First-principles data

- hexagonal NaSbTe2 in P63/mmc: DFT-r2SCAN mass per unit volume 5.11 g/cm3, E_hull (compound itself excluded from the hull) 30 meV atom⁻¹, cohesive energy (E_coh) 2.55 eV/atom [experiment: NaSbTe2 (cubic, Fm-3m): density 5.24 g/cm³ (calculated from lattice parameters; quenched, metastable)]
- monoclinic SrSnGeSe4 in P21: r2SCAN+rVV10 mass per unit volume 4.91 g/cm3, E_hull (compound itself excluded from the hull) 46 meV atom⁻¹, cohesive energy (E_coh) 3.82 eV/atom
- Ta2PdS6 in C2/m: vdW-DF3-opt2 mass per unit volume 6.36 g/cm3, E_hull (compound itself excluded from the hull) -22 meV atom⁻¹, density of states at the Fermi level 0.14 per eV per atom
- Pd3Se8 in R-3: DFT-r2SCAN mass per unit volume 6.67 g/cm3, E_hull (compound itself excluded from the hull) 33 meV atom⁻¹, cohesive energy (E_coh) 3.19 eV/atom, density of states at the Fermi level 0.58 per eV per atom
- rhombohedral CsZnBr3 in R3m: DFT-r2SCAN mass per unit volume 4.01 g/cm3, E_hull (compound itself excluded from the hull) 61 meV atom⁻¹, cohesive energy (E_coh) 2.66 eV/atom
- trigonal Ru2BeO in P3m1: DFT-r2SCAN mass per unit volume 9.12 g/cm3, E_hull (compound itself excluded from the hull) 143 meV atom⁻¹, cohesive energy (E_coh) 6.15 eV/atom, density of states at the Fermi level 0.39 per eV per atom
- PbB4O7 in Pmn21: DFT-r2SCAN mass per unit volume 5.85 g/cm3, E_hull (compound itself excluded from the hull) -50 meV atom⁻¹, cohesive energy (E_coh) 6.38 eV/atom [experiment: density 5.85 g/cm³]
- Cs6O2Te in P-31m: r2SCAN+rVV10 mass per unit volume 4.30 g/cm3, cohesive energy (E_coh) 2.63 eV/atom
- orthorhombic bismuth selenoiodide (BiSeI) in Pmmn: r2SCAN+rVV10 mass per unit volume 6.39 g/cm3, E_hull (compound itself excluded from the hull) 45 meV atom⁻¹, cohesive energy (E_coh) 2.68 eV/atom [experiment: BiSeI (Pnma): density 7.16 g/cm³ (298 K, X-ray)]
- tetragonal ThAsTe in P4/nmm: DFT-r2SCAN mass per unit volume 8.68 g/cm3, E_hull (compound itself excluded from the hull) 11 meV atom⁻¹, cohesive energy (E_coh) 5.05 eV/atom, density of states at the Fermi level 0.22 per eV per atom
- orthorhombic Sr4SnTe5 in Imm2: DFT-r2SCAN mass per unit volume 4.97 g/cm3, E_hull (compound itself excluded from the hull) 15 meV atom⁻¹, cohesive energy (E_coh) 3.85 eV/atom
- orthorhombic AgZn5 in Cmmm: DFT-r2SCAN mass per unit volume 8.20 g/cm3, E_hull (compound itself excluded from the hull) 47 meV atom⁻¹, cohesive energy (E_coh) 1.68 eV/atom, density of states at the Fermi level 0.31 per eV per atom